| Formula | Space group | Case | Method | Remark | Magnetic moment per atom [μ_B/atom] |
|---|---|---|---|---|---|
| Ti5Al4 | P63/mcm | on the lattice of Zr5Al4 | DFT-r2SCAN | doubtful | 0.33 |
| Y₂CoNi₄Si₃ | P4̄m2, #115 | at p = 2 GPa | TASK | - | 0.26 |
| MnFeCo₄Ga₂ | P4/mmm, #123 | - | DFT-r2SCAN | - | 1.24 |
| ordered Cu₂NiSi₀.₅Ge₀.₅O₅ | Cm, #8 | +2.25% uniaxial deformation along [001], cell otherwise fixed | DFT-PBEsol | doubtful: two programs disagree under PBEsol | 0.23 |
| TaRuCoCu | Pmmm, #47 | - | AM05 | - | 0.14 |
| CsCrSb2S7 | C2 | - | LDA+U | - | 0.27 |
| Fe₅Pt₄Pd | Pmmm, #47 | at p = 4 GPa | r²SCAN-L | - | 1.62 |
| Fe8RuNi | P3m1 | - | DFT-r2SCAN | - | 2.28 |